DFT results

Formula, Symmetry, Functional, Electron effective mass [electron masses]
CsCa4P2As, P4/mmm, MGGAC, 0.74
ZnNiO2, Pmmm, r²SCAN, 0.26